Calculated properties

1. Pd₂InBi (Pmn2₁, no. 31): r2SCAN formation energy -0.39 eV/atom